Bi₂Ni₅Co₄S₈ (C2/m, #12) / r2SCAN+rVV10 / net spin moment 0.29 μB per atom
MnFeSi (P3m1, #156) / DFT-r2SCAN (remark: the magnetic order is undecided) / net spin moment 0.33 μB per atom
Nb₃Ge₂N₂ (P-6m2, #187) / DFT-r2SCAN / net spin moment 0.00 μB per atom
β-V₂O₅ / r2SCAN+U+rVV10 / net spin moment 0.00 μB per atom
K₂NaSr₂GaAs₂Te₂ (Ibam, #72) / DFT-r2SCAN / net spin moment 0.00 μB per atom
BaSr(O2)2 (P4/mmm) / DFT-r2SCAN / net spin moment 0.00 μB per atom
Mg7Cd3Zn2As8 (Pmm2) / DFT-r2SCAN / net spin moment 0.00 μB per atom
marshite (CuI) / HSE06+D3 / net spin moment 0.00 μB per atom
TaPd₂Pt (I4/mmm, #139) / DFT-r2SCAN / net spin moment 0.00 μB per atom
Sc₅W₂O₁₂ (C2/m, #12) / PBE0 (remark: the magnetic order is undecided) / net spin moment 0.00 μB per atom
NaBa4Lu2ScH6O6 (P4nc) / DFT-r2SCAN / net spin moment 0.00 μB per atom
Mg₂In₂Se₅ (R3m, #160) / r2SCAN+U+rVV10 / net spin moment 0.00 μB per atom
MgIn₃As₃Te (R3m, #160) / r2SCAN+rVV10 / net spin moment 0.00 μB per atom
MoO₃ (Pa-3, #205) / r2SCAN+U / net spin moment 0.00 μB per atom
InSbSe₃ (Pnma, #62) / r2SCAN+rVV10 / net spin moment 0.00 μB per atom
Ni(NO₃)₂ (I4₁/a, #88) / r2SCAN+U / net spin moment 0.00 μB per atom
NiGa3 (P-3m1) / DFT-r2SCAN / net spin moment 0.00 μB per atom
LaHfN2 (R-3m) / DFT-r2SCAN / net spin moment 0.00 μB per atom
CaYFeNbO₆ (P2₁, #4) / DFT-r2SCAN / net spin moment 0.00 μB per atom
Sr₇PbS₈ (Fm-3m, #225) / r2SCAN+rVV10 / net spin moment 0.00 μB per atom
AgMg₂ScTe₄ (I-42m, #121) / DFT-r2SCAN / net spin moment 0.00 μB per atom
NaCaBiWO6 (R3) / DFT-r2SCAN / net spin moment 0.00 μB per atom
Sm18Si4As17 (P-3m1) / DFT-r2SCAN (remark: 4f moments left out) / net spin moment 0.00 μB per atom
HfGeO₄ (I4₁md, #109) / DFT-r2SCAN / net spin moment 0.00 μB per atom
Sr4MgSiTe2Se (P4/nmm) / r2SCAN+rVV10 / net spin moment 0.00 μB per atom
K₆Ga₁₃Ge₁₃As₈ (F-43m, #216) / r2SCAN+rVV10 / net spin moment 0.00 μB per atom
MgAlB6 (Cmce) / DFT-r2SCAN / net spin moment 0.00 μB per atom
kieserite-type MgSeO₄·H₂O / DFT-PBEsol / net spin moment 0.00 μB per atom
MgW₂N₄ (R-3m, #166) / r2SCAN+rVV10 / net spin moment 0.00 μB per atom
rutile-type SiO₂ / DFT-HSE06 / net spin moment 0.00 μB per atom
Ca₂Ir₂Sn (C2/c, #15) / DFT-PBEsol / net spin moment 0.00 μB per atom
D022 VAl₃ (I4/mmm, #139) / DFT-r2SCAN / net spin moment 0.00 μB per atom